## trigonal TiZrN2 (P3m1, #156), niobium substituting for zirconium (Nb_{Zr}), 1 in 9
PBE results
remark: doubtful: it includes the strain energy of another functional's geometry
substitutional energy: 1.03 eV